First-principles data

Q: What does SCAN give for a sheet of In2GaSe2S (remark: doubtful: it includes the strain energy of another functional's geometry)?
A: The enthalpy of mixing from the two-dimensional end members In₂GaSe₃ and In₂GaS₃ of the same structure type is 0.453 meV/atom.

Q: What does PBEsol give for a sheet of In₄Ga₂SeS₅ (remark: doubtful: it includes the strain energy of another functional's geometry)?
A: The enthalpy of mixing from the two-dimensional end members In₂GaSe₃ and In₂GaS₃ of the same structure type is 0.349 meV/atom.